Calculated properties

Au2CuSn3 (Cm), -1% biaxial strain in the (010) plane by PET-OMat-S (machine-learned potential) → energy relative to the unstrained cell 1.551 meV/atom, mean in-plane stress, positive in tension -1.100 GPa
indium monoselenide (InSe), atomically thin sheet, -1.6% uniaxial strain in its plane, at right angles to a shortest lattice vector by GGA-PBE → energy relative to the unstrained cell 1.332 meV/atom, uniaxial stress, positive in tension -0.742 N/m
Re2Cr (P-3m1), -1.2% biaxial strain in the (10-10) plane by PET-MAD-S 1.6 (machine-learned potential) → energy relative to the unstrained cell 6.298 meV/atom, mean in-plane stress, positive in tension -6.224 GPa
Ru3Cu2NiAl6 (Cmmm), -1.2% uniaxial strain along [010] by PET-MAD-S 1.6 (machine-learned potential) → energy relative to the unstrained cell 1.698 meV/atom, uniaxial stress, positive in tension -3.535 GPa
WCo3PtNi3 (P-4m2), -2% uniaxial strain along [110] by EAM (force field) → energy relative to the unstrained cell 1.507 meV/atom, uniaxial stress, positive in tension -2.230 GPa
InAlPAs (P3m1), -1% biaxial strain in the (0001) plane by SevenNet-0+D3(BJ) (machine-learned potential) → energy relative to the unstrained cell 1.925 meV/atom, mean in-plane stress, positive in tension -1.292 GPa
Ti5C2N3 (C2/m), +1.5% biaxial strain in the (001) plane, other dimensions held by GFN1-xTB (tight binding) → energy relative to the unstrained cell 7.902 meV/atom, mean in-plane stress, positive in tension 8.156 GPa
ordered InP0.375As0.25Sb0.375 (Pm), +3% biaxial strain in the (100) plane by SevenNet-0 (machine-learned potential) → energy relative to the unstrained cell 10.28 meV/atom, mean in-plane stress, positive in tension 1.768 GPa
ordered Mg0.5Zn0.5O (R-3m), -2.4% biaxial strain in the (0001) plane by DFT-LDA → energy relative to the unstrained cell 13.32 meV/atom, mean in-plane stress, positive in tension -9.792 GPa
ordered MoS1.75Se0.25 (Pm), -3% biaxial strain in the (001) plane by PBE+D3(BJ) → energy relative to the unstrained cell 28.76 meV/atom, mean in-plane stress, positive in tension -9.060 GPa
CsCaI2Br (Pmmm), +1% biaxial strain in the (001) plane by GGA-PBEsol → energy relative to the unstrained cell 0.880 meV/atom, mean in-plane stress, positive in tension 0.365 GPa
K2NiF4-type strontium orthotitanate, -1% uniaxial strain along [100] by PET-OMat-S (machine-learned potential) → energy relative to the unstrained cell 0.933 meV/atom, uniaxial stress, positive in tension -2.148 GPa